{"formula": "Y3NbRu4", "sg": "P4/mmm", "xc": "r2SCAN", "wavelength (dip in reflectance) [nm]": 480, "reflectance (dip in reflectance) [%]": 45}